Calculated properties

* Mg₃WRh₄ in I4/mmm, neutral Rh vacancy (V_Rh), periodic cell with 32 atoms: DFT (r2SCAN) DOS within ~0.4 eV of E_F 0.410 states/eV per atom
* Zr₄Ru₇Ge₆ in Im3̄m, neutral Zr vacancy (V_Zr), periodic cell with 34 atoms: DFT (r2SCAN) DOS within ~0.4 eV of E_F 0.627 states/eV per atom
* LaYSeS in R3m, neutral Y vacancy (V_Y), periodic cell with 28 atoms: MS-PBEl DOS within ~0.4 eV of E_F 0.413 states/eV per atom
* Rh₂NiInB in P4/mmm, neutral In on the Rh site (In_Rh), periodic cell with 30 atoms: r2SCAN+rVV10 DOS within ~0.4 eV of E_F 0.408 states/eV per atom
* MgTi₃C in Pm3̄m, Cu incorporated on the Mg sublattice (Cu_Mg), 1 of 7 replaced: r2SCAN+SOC DOS within ~0.4 eV of E_F 0.584 states/eV per atom
* Cu3Au-type PdCu₃, Hf incorporated on the Pd sublattice (Hf_Pd), 1 of 8 replaced: hybrid DFT (HSE06) DOS within ~0.4 eV of E_F 0.260 states/eV per atom
* Ba₄Ag₂Ga in R3̄m: OFR2 DOS within ~0.4 eV of E_F 0.808 states/eV per atom
* Hf₄N₅ in I4/m, P incorporated on the N sublattice (P_N) (4-fold site), 1 of 20 replaced: DFT (r2SCAN) DOS within ~0.4 eV of E_F 0.186 states/eV per atom
* Hf₄AuGeN₂ in P6̄m2, neutral Ge vacancy (V_Ge), periodic cell with 32 atoms: DFT (PBEsol) DOS within ~0.4 eV of E_F 0.446 states/eV per atom
* PtPd3Se8 in C2/m, neutral Pd vacancy (site 2 of 2), 36-atom cell: DFT-LDA DOS within ~0.4 eV of E_F 0.374 states/eV per atom
* ordered In₀.₄Ga₀.₆Sb in F222, Sn incorporated on the Sb sublattice (Sn_Sb) (next to 4 Ga and 2 Sb), 1 of 15 replaced: DFT (PBEsol) DOS within ~0.4 eV of E_F 0.407 states/eV per atom
* MoNiB₂ in P2₁/m, neutral Ni vacancy (V_Ni), periodic cell with 32 atoms: DFT (PBEsol) DOS within ~0.4 eV of E_F 0.314 states/eV per atom